DFT results

SevenNet-l3i5 (machine-learned potential) run on β-GaAlO3 (C2/m), neutral Al on the Ga site (Al_Ga), vs. pure elements, 30 atoms/cell finished: E_f = -2.91 eV
LDA run on ordered Sc0.25Ga0.25Al0.5N (Pm), neutral N interstitial (N_i), vs. pure elements, 32 atoms/cell (remark: doubtful: it includes the strain energy of another functional's geometry) finished: E_f = 2.25 eV
LDA run on Hf2ZrCN2 (Imm2), neutral Zr vacancy (V_Zr), 30-atom supercell, -1% in-plane biaxial strain, (001)-oriented in the ordered crystal's frame, pure-element reservoirs finished: E_f = 4.80 eV
LDA run on ordered Ge0.3Si0.7 (Cm), neutral Si vacancy (V_Si) (site 2 of 7), supercell size: 30 atoms, chemical potential limit: Si-rich finished: E_f = 2.54 eV
PET-OMat-S (machine-learned potential) run on ZnSiN2 (R3m), neutral Zn vacancy (V_Zn), vs. pure elements, 28 atoms/cell finished: E_f = 3.44 eV
SevenNet-0 (machine-learned potential) run on Ta2O5 (Cmmm), neutral O vacancy (V_O) (site 1 of 3), 28-atom supercell at -1% equibiaxial strain parallel to (001), Ta-rich growth conditions finished: E_f = 0.93 eV
MACE-MPA-0+D3(BJ) (machine-learned potential) run on ordered Hf0.75Ti0.25O2 (I-42m), neutral Hf vacancy (V_Hf) (4-fold site), vs. pure elements, 24 atoms/cell finished: E_f = 16.60 eV
r2SCAN+rVV10 run on Ge2As2Te5 (P-3m1), neutral Te vacancy (next to 3 As), 36-atom cell, from the pure elements (remark: doubtful: it includes the strain energy of another functional's geometry) finished: E_f = 1.60 eV
PBEsol run on Ba2CaPbNb4O12 (Fmmm), neutral Pb-on-Ba antisite, 40-atom cell, from the pure elements finished: E_f = 4.46 eV
LDA run on Al2PAs (R3m), neutral P-on-Al antisite (next to 1 As and 3 P), 28-atom cell, from the pure elements (remark: doubtful: it includes the strain energy of another functional's geometry) finished: E_f = 2.85 eV
MACE-MPA-0 (machine-learned potential) run on YTiGe (P4/nmm), neutral Y vacancy, 24-atom cell, from the pure elements finished: E_f = 2.79 eV
MACE-MPA-0 (machine-learned potential) run on ordered Zr0.5Ti0.5Si2 (Amm2), neutral Si vacancy (V_Si) (site 4 of 4), vs. pure elements, 30 atoms/cell finished: E_f = 1.84 eV
MACE-MPA-0 (machine-learned potential) run on Pb2ZrTiO6 (Pm), neutral Ti interstitial, 30-atom cell, from the pure elements finished: E_f = 1.54 eV
PBE run on PtSeTe (P3m1), neutral Se-on-Pt antisite, 27-atom cell, from the pure elements finished: E_f = 1.55 eV
PBE run on ilmenite-type LiTaO3, neutral Li interstitial (Li_i), vs. pure elements, 40 atoms/cell finished: E_f = 0.12 eV
PET-MAD-S 1.6 (machine-learned potential) run on A15 Nb3Ge (Pm-3n), neutral Nb vacancy (V_Nb), supercell size: 32 atoms, chemical potential limit: Nb-rich finished: E_f = 1.90 eV
PBEsol run on GaAl2As3 (Cm), neutral As vacancy (site 1 of 6), 36-atom cell, from the pure elements finished: E_f = 3.68 eV
revPBE run on InGaAlP3 (P3m1), neutral Ga on the P site (Ga_P) (next to 1 Al and 3 Ga), vs. pure elements, 24 atoms/cell (remark: doubtful: it includes the strain energy of another functional's geometry) finished: E_f = 2.61 eV
PBE run on Si2CGe (P3m1), neutral Si on the C site (Si_C) (site 1 of 3), vs. pure elements, 36 atoms/cell finished: E_f = -0.56 eV
PBEsol run on ordered Ge0.5Si2.5N4 (R-3m), neutral N vacancy (V_N) (next to 1 Ge and 3 Si), vs. pure elements, 28 atoms/cell (remark: doubtful: it includes the strain energy of another functional's geometry) finished: E_f = 4.34 eV
rev-vdW-DF2 run on SnSb2Te4 (R-3m), neutral Sb vacancy (V_Sb), vs. pure elements, 28 atoms/cell finished: E_f = 1.31 eV
PW91 run on InGa5As6 (P31m), neutral Ga vacancy (V_Ga) (site 2 of 2), vs. pure elements, 36 atoms/cell (remark: doubtful: it includes the strain energy of another functional's geometry) finished: E_f = 2.48 eV
PW91 run on WMoSi4 (P4/mmm), neutral Si-on-Mo antisite, 24-atom cell, from the pure elements (remark: doubtful: it includes the strain energy of another functional's geometry) finished: E_f = 5.35 eV
PBE+rVV10L run on ordered Hf0.5Zr0.5SiO4 (I-4m2), neutral Si vacancy (V_Si) (site 2 of 2), vs. pure elements, 36 atoms/cell (remark: doubtful: it includes the strain energy of another functional's geometry) finished: E_f = 14.87 eV
r2SCAN run on TaVC2 (P4/mmm), neutral N interstitial, 32-atom cell, from the pure elements finished: E_f = 4.01 eV
LDA run on InGa3Se4 (P3m1), neutral Ga-on-Se antisite (site 3 of 4), 32-atom cell, from the pure elements finished: E_f = 2.77 eV
r2SCAN run on Ca2SnGe2 (P4/mbm), neutral Sn on the Ca site (Sn_Ca), vs. pure elements, 30 atoms/cell finished: E_f = 2.65 eV
LDA run on ordered Hf0.8Ti0.2S2 (P-1), neutral interstitial H atom (H_i), vs. pure elements, 30 atoms/cell (remark: doubtful: it includes the strain energy of another functional's geometry) finished: E_f = -0.03 eV
PBE run on InGa4Al2Sb7 (Cm), neutral Sb vacancy (V_Sb) (site 7 of 7), vs. pure elements, 42 atoms/cell (remark: doubtful: it includes the strain energy of another functional's geometry) finished: E_f = 2.28 eV
PBE run on ordered Hf0.5Zr0.5C (P4/mmm), neutral Zr vacancy (V_Zr), vs. pure elements, 32 atoms/cell (remark: doubtful: it includes the strain energy of another functional's geometry) finished: E_f = 9.04 eV
PBEsol run on ordered Hf0.375Zr0.125Ti0.5Si (Pm), neutral Si vacancy (V_Si) (site 6 of 8), vs. pure elements, 32 atoms/cell finished: E_f = 2.81 eV
r2SCAN run on HfMo2 (Fd-3m), neutral Mo-on-Hf antisite, 24-atom cell, Mo-rich finished: E_f = 1.14 eV